Q: What does transition-state theory on HSE06-D3(BJ)//r2SCAN+rVV10 give for the reaction O-H* + MoOCl4 → O-MoOCl3* + HCl on aminated m-HfO$_2$(001) with 3.8 bridging NH$_2$/nm² and 3.8 bridging OH/nm² (surface cell area 1.06 nm², p = 10 Pa) (remark: r2SCAN+rVV10 missed its lab check on sticking probabilities; a higher saddle may lie on the way; an unconfirmed saddle; from a constrained structure, not a true saddle; the slab has a lower form; with estimated vibrations)?
A: The Arrhenius activation energy E$_a$ with the adsorbed state as initial state, T = 250 °C is 0.29 eV, the lg(k/s⁻¹) for the reaction starting from the adsorbed state, 250 °C is 10.0 and the log10 of the reactive sticking coefficient at 250 °C is 0.0.

Q: What does rev-vdW-DF2//r2SCAN+rVV10 give for H2 adsorbed on a full inhibitor layer of (dimethylamino)dimethyl(octyl)silane (bound by SiMe2(nOct)(NMe2) → SiC12H28N* + ½ H2; 1.1 per nm²) on TiN (100), bare (in-plane cell area 1.78 nm²) (remark: r2SCAN+rVV10 missed its lab check on layers' densities and losses; the reference surface relaxed to a lower form)?
A: The energy change on adsorption of the intact molecule (negative if bound) is -0.02 eV.

Task: estimate the r2SCAN+rVV10 result for the reaction Hf(NMe2)4 → C8H23HfN4* + H* (by C-H scission, on the surface's metal atoms; Hf(NMe2)4 = tetrakis(dimethylamido)hafnium) at a full inhibitor layer of (dimethylamino)trimethylsilane (bound by SiMe3(NMe2) → SiC3H9* + C2H6N*; 1.1 per nm²), less one molecule per cell, on Ru(0001), with a quarter layer of O in hcp hollows (2×2) (1.76 nm² cell) (remark: not checked against measurements).
Answer: energy of the transition state with respect to the separated reactants -2.23 eV, barrier height measured from the adsorbed state 0.73 eV, shift of the transition-state energy by the inhibitor, inhibited less uninhibited surface, each at its best site 0.30 eV and reaction energy from the separated reactants to the adsorbed products -3.10 eV

Q: What does rev-vdW-DF2//r2SCAN+rVV10 give for the reaction [C4H9S]* + Mo(C6H6)2 → [C4H9S]Mo(C6H6)* + C6H6 at a full inhibitor layer of butanethiol (bound by BuSH → C4H9S* + ½ H2; 6.1 per nm²) on clean tungsten (110) surface (in-plane cell area 1.48 nm²) (remark: not checked against measurements; a structure isn't fully relaxed; from a constrained structure, not a true saddle)?
A: The energy of the transition state with respect to the separated reactants is 9.06 eV.

Q: What does transition-state theory on optB88-vdW//r2SCAN+rVV10 give for the reaction CCTBA → Co2(CO)5(C6H10)* + CO* (CCTBA = dicobalt hexacarbonyl tert-butylacetylene) at a full inhibitor layer of aniline (bound by aniline → C6H6N* + ½ H2; 5.4 per nm²), less one molecule per cell, on clean copper (111) surface (surface cell area 1.48 nm², p = 10 Pa) (remark: not checked against measurements; a higher saddle may lie on the way; a product has no bond to the surface, and might desorb; a surface atom is drawn up, over an unknown barrier; an unconfirmed saddle; with estimated vibrations)?
A: The base-10 logarithm of the reverse rate coefficient in s⁻¹ at 250 °C is 2.5.

Q: What does HSE06-D3(BJ)//r2SCAN+rVV10 give for the reaction [C6H6O3P]* + Ru(tmm)(CO)3 → [C6H6O3P]Ru(tmm)(CO)2* + CO (Ru(tmm)(CO)3 = tricarbonyl(trimethylenemethane)ruthenium) at a full inhibitor layer of phenylphosphonic acid (bound by PhPO3H2 + OH* → PC6H6O3* + H2O; 3.4 per nm²) on amorphous SiO$_2$ film surface with an areal OH density of 4.1/nm² (in-plane cell area 1.45 nm²) (remark: not checked against measurements; an unconfirmed saddle; one patch of a glass that a learned potential made; the slab has a lower form)?
A: The energy of the transition state with respect to the separated reactants is 1.29 eV and the barrier height measured from the adsorbed state is 1.88 eV.

Task: estimate the transition-state theory on ωB97M-V//r2SCAN+rVV10 result for the reaction Mo(PhEt)(PhEt·H)* + H2 → MoH(PhEt)(PhEt·H)* + H* (with that H on an atom that held the fragment) on β-Si3N4(0001) with 6.0 OH and 6.0 NH per nm², carrying the product of O-H* + Mo(PhEt)2 → O-Mo(PhEt)(PhEt·H)* (surface cell area 1.50 nm², p = 10 Pa) (remark: not checked against measurements; a lower path may exist; a product has no bond to the surface, and might desorb; other bonds change too; the reference surface relaxed to a lower form; the slab has a lower form; the surface rearranged as it relaxed).
Answer: base-10 logarithm of the reverse rate coefficient in s⁻¹ at 250 °C -0.8

Task: estimate the optB88-vdW//r2SCAN+rVV10 result for H2 adsorbed on copper native-oxide model Cu$_2$O(100) (5.6 bridging OH nm⁻²) with the O-WCl$_4$* formed by O-H* + WCl$_5$ → O-WCl$_4$* + HCl (in-plane cell area 1.43 nm²) (remark: not checked against measurements).
Answer: energy change on adsorption of the intact molecule (negative if bound) 0.06 eV